According to HSE, Li_Ga-Hᵢ in beta-gallia (charge +1, spin 1, on the Ga site with 4 O at a mean 1.84 Å, about Cs symmetry, nucleus: Ga with 4 O at 1.82 to 1.89 Å, 1.89 Å from the atom with the most spin, mean of 2 alike) (remark: the sign means little, as η is near 1) has a ⁶⁹Ga quadrupole coupling constant of 23.5 MHz and a quadrupolar asymmetry parameter ηQ of 0.95. According to GGA-PBEsol, the band of the Ge-N stretch of N bonded to two C and Ge (mixed with the motion of the slab's own bonds; the lower in wavenumber of 2 such; one mode per cell) at the reacting site after the step Ge-H* + Hf(NEtMe)4 → Ge-NEtMe* + HfH(NEtMe)3 on (2×1)-reconstructed Ge(100) surface with each dimer atom capped by a single H (1.3 nm² cell) (remark: the product may have lower forms) has a bond length averaged over the stretching bonds of 1.858 angstrom. At the ωB97M-V//ωB97X-D3(BJ) level, Al(CH₃CH(CH₃)O)(CH₃)I + HI → Al(CH₃CH(CH₃)O)I2 + CH₄ (gas phase) (remark: this method missed its lab check on activation energies) shows a ΔH‡(298 K) relative to separated reactants on the singlet surface of 32.3 kJ/mol. At the HSE06 ΔSCF on r²SCAN+rVV10 geometries level, a surface As atom (bonded to 3 In, and to W of the adsorbate; 0.4 Å below the adsorbate-free surface's top heavy atom) beside the adsorbed product of the step WF6 → WF5* + F* on bare, unpassivated (110) InAs (coverage 0.64 per nm²) (remark: its lab check passed, but had no case like this; its calibration, in a metal, may not carry over; the product may have lower forms; less sure, as electrons probably drifted into a level that the hole pulls down) shows an As 3d5/2 core-level binding energy (CLBE, from the surface's pre-adsorption vacuum level, aligned to one measured peak) of 45.77 eV. According to r²SCAN ΔSCF on r²SCAN+rVV10 geometries, a C atom (in C6H16HfN2; bonded to 2 H, N and C; one of 2 alike) of the adsorbed product of the step O-H* + O-Hf(NEtMe)3* → (O)2Hf(NEtMe)2* + HNEtMe (earlier: Hf(NEtMe)4 binds at O-H and loses NEtMe as HNEtMe) on hydroxyl-covered monoclinic ZrO₂(001) with a bridging OH density of 7.5 × 10¹⁴ cm⁻² (coverage 0.93 per nm²) (remark: not checked against measurements; the product may have lower forms) has a ΔBE(C 1s) vs. gas-phase TEMAHf (reference C bonded to 2 H, N and C) of -0.49 eV, an initial-state contribution to the C 1s core-level shift relative to C bonded to 2 H, N and C in gaseous Hf(NEtMe)4 of 0.56 eV and a final-state term of the C 1s CLS (total minus initial-state part) relative to C bonded to 2 H, N and C in gaseous TEMAH of -1.05 eV. According to transition-state theory on HSE06-D3(BJ)//r²SCAN+rVV10, the reaction N2H4(g) + H* → N2H3* + H2(g) (exchange with a surface group; the molecule's H atom bonds to the surface group's H atom, and the rest of the molecule stays on the surface) at a surface Al atom on otherwise uncovered AlN(112̄0) (1.07 nm² cell) (remark: not checked against measurements; the barrier may be largely the molecule's release from another site) has a lg(r/s⁻¹) per vacant site for reaction from the gas phase at 1350 °C and 1 Torr of 4.5, a lg(r/s⁻¹) per vacant site for reaction from the gas phase at 1600 °C and 1 Torr of 4.2, a log10(k/s⁻¹) from the adsorbed state at 1100 °C of 8.7, a log10(k/s⁻¹) from the adsorbed state at 1350 °C of 9.5 and a log10(k/s⁻¹) from the adsorbed state at 1600 °C of 10.1. According to r²SCAN on HSE06 geometries, Rh_Si in β-trisilicon tetranitride (charge 0, spin 1/2, about Cs symmetry, nucleus: N with 2 Si at 1.69 to 1.71 Å and 1 Rh at 1.95 Å, 1.95 Å from the atom with the most spin, mean of 2 alike) has a ¹⁴N quadrupole coupling constant e²qQ/h of -2.65 MHz and a Voronoi spin population of the atom of 0.094 electrons. At the HSE06 on r²SCAN geometries level, HfO2 (space group Pca21) (polar orthorhombic structure, axes b < c < a, in shear on (001) along [010], other stresses relaxed) (remark: on a coarse k-mesh that may miss the band edges) shows a bandgap at the r2SCAN peak stress of 5.76 eV. At the r²SCAN+rVV10 level, a single Au atom adsorbed on Al(100) (remark: this method missed its lab check on metal adatoms) shows a ΔE_ads from the free atom (negative = exothermic) of -4.311 eV. According to r²SCAN ΔSCF, a Zn atom (with a share of the trapped electrons; neighbours O at 1.94 and 1.94 Å; nearest metal Ga at 2.47 Å; 1.29 Å from the defect) at an O vacancy (charge 0; the missing O was bonded to 1 Ga and 2 Zn; nearest metals Zn at 1.3 Å, Ga at 1.6 Å, Zn at 2.2 Å, Zn at 3.4 Å and Ga at 3.4 Å) in amorphous gallium-zinc oxide (1:2 Ga:Zn) (remark: not checked against measurements; a learned potential made the glass) has a XPS chemical shift ΔEb of the Zn 2p level relative to its mean in the defect-free film of 0.04 eV. According to HSE, Li on Al's site in Al4Sb3As (space group P-43m) (an ordered alloy) (remark: not converged with the cell's size; spin-orbit coupling matters here, and is left out) has a (0/−) acceptor level above the valence band of 0.08 eV and a (0/−) acceptor level below the conduction band of 1.35 eV. According to r²SCAN, an O atom (bonded to 3 In and 1 Ga; to 2 In and 1 Ga without the defect; 2.76 Å from the defect) at interstitial H (charge -1; as a hydroxyl; nearest metals Ga at 2.5 Å, In at 2.7 Å, In at 2.8 Å, In at 3.0 Å and Ga at 3.0 Å) in amorphous phase of In-Ga-Zn-O with 2:3:1 cation stoichiometry (remark: not checked against measurements; a learned potential made the glass; it may ionize in a larger cell; metals trap two of the electrons, and in HSE06 such forms are almost never as stable as charge +1; without the cell's charged background, about 0.2 eV higher per unit of positive charge; with the core hole its sign may differ) has an O 1s binding energy shift in the initial-state approximation, relative to the O mean in the pristine film of 0.25 eV and an O 1s binding energy shift in the initial-state approximation, relative to the same atom without the defect of 0.36 eV. At the LAK on r²SCAN geometries level, an H atom (neighbours Zn at 1.65 Å (which has 3 O), Ga at 1.96 Å (3 O); nearest O at 2.52 and 2.55 Å) at an O vacancy with one H 2.1 Å away (charge -1; as H on metal; the missing O was bonded to 2 Ga and 1 Zn; the metals nearest to the vacant site are Ga at 1.4 Å, Ga at 1.4 Å, Zn at 1.9 Å, Ga at 3.8 Å and In at 3.8 Å) in amorphous InGaZnO4 of low density (5.24 g/cm³) (remark: such values missed their lab check, which had only other elements; a learned potential made the glass; metals trap two of the electrons, and in HSE06 such forms are almost never as stable as charge +1) shows a nuclear quadrupole coupling constant C_Q of ²H of 0.042 MHz and a ηQ of 0.57. According to r²SCAN ΔSCF on r²SCAN+rVV10 geometries, a C atom (in C4H10AlO; bonded to 3 H and C; one of 2 alike) of the adsorbed product of the step AlMe2(OiPr) → AlMe(OiPr)* + Me* on clean Cu(111) surface (coverage 1.14 per nm²) (remark: its lab check passed, but had no case like this; the product may have lower forms) has a binding energy of the C 1s photoemission line (zero at the Fermi level, calibrated using one measured line) of 284.66 eV. According to r²SCAN + T-matrix and Boltzmann transport, Ni_Ga in ZB gallium(III) arsenide (neutral, 3 unpaired electrons, 1e20 defects/cm³) (remark: this method missed its lab check; leaves out scattering by the defect's spin or reorientation) has a lattice thermal conductivity κL at 200 K of 54.4 W/m·K, a lattice thermal conductivity κL at 400 K of 26.9 W/m·K and a lattice thermal conductivity κL at 600 K of 17.4 W/m·K. According to ωB97M-V/SMD//B3LYP-D4, the aqueous Hf(OH)₃-OHf(OH)₃ + H₃PO₄ reaction (Hf–O cleavage, HfO₂ cluster model) (3 further explicit waters, etchant at 1 mol/L, a path on which the metal first binds the new group) (remark: this method missed its lab check; includes the metal's uptake of water; the metal may hold too few waters; forms with a further bridge, which can be much lower, were left out) has an electronic energy of the uncleaved intermediate with a new non-water group attached to the metal, relative to the sum of the isolated reactant energies of -244.4 kJ/mol, a second-step (Hf–O bond scission) transition-state electronic energy relative to the reactants at infinite separation of -183.5 kJ/mol and an electronic energy of the post-reaction complex with respect to the separated reactants of -194.7 kJ/mol.